Computed values

transition-state theory on rev-vdW-DF2//r²SCAN+rVV10 run on bare α-quartz SiO2(0001), closed by siloxane bridges, etch step (*O)2SiF2 + HF(g) + HF(g) → (*O)SiF3 + *OH + HF(g) (HF breaking the Si-O back bond, with a second HF as the proton's relay; once the site has reacted with 2 HF), 1.44 nm² cell (remark: r2SCAN+rVV10 missed its lab check on barriers) finished: log10 of the rate constant of crossing the barrier in s⁻¹ (from the adsorbed state, 25 °C) = 0.6, log10 of the rate constant of crossing the barrier in s⁻¹ (from the adsorbed state, 250 °C) = 5.2, log10 of the rate constant of crossing the barrier in s⁻¹ (from the adsorbed state, 600 °C) = 7.5
transition-state theory on rev-vdW-DF2//r²SCAN+rVV10 run on H/Si(001)-(2×1), H-covered everywhere but the reaction site, reaction GeH3Cl(g) → GeH3* + Cl* (dissociative adsorption) at neighbouring atoms of two dimers in one row (bare Si and bare Si), surface supercell of 2.36 nm² (remark: r2SCAN+rVV10 missed its lab check on barriers) finished: log10 of the rate constant of crossing the barrier in s⁻¹ (from the adsorbed state, 1000 °C) = 11.9
transition-state theory on ωB97M-V//r²SCAN+rVV10 run on β-Si3N4(0001) with 6.0 NH2 and 6.0 NH per nm², etch step (*N)2(*NH)Si(NH2) + HF(g) + HF(g) → (*N)(*NH)SiF(NH2) + *NH + HF(g) (HF breaking the Si-N back bond (to *N), with a second HF as the proton's relay), 1.50 nm² cell (remark: r2SCAN+rVV10 missed its lab check on barriers; a higher saddle may lie on the way; the products lie above the transition state; the saddle covers only a later part of the step; this method's largest rise lies between other states) finished: log10 of the rate constant of crossing the barrier in s⁻¹ (from the adsorbed state, 25 °C) = -17.8, log10 of the rate constant of crossing the barrier in s⁻¹ (from the adsorbed state, 250 °C) = -4.8, log10 of the rate constant of crossing the barrier in s⁻¹ (from the adsorbed state, 600 °C) = 2.2